Compound  Space group  Functional  E_f [eV atom⁻¹]
Ta2WAu  P4/mmm  r2SCAN meta-GGA  0.0
LiLa4Te5  I4  r2SCAN+rVV10  -1.7
NaHf2Ta2Al13Si  P4/nmm  DFT (PBEsol)  -0.3
CmZn15GaGe15As24P8  P1  r2SCAN meta-GGA  -0.3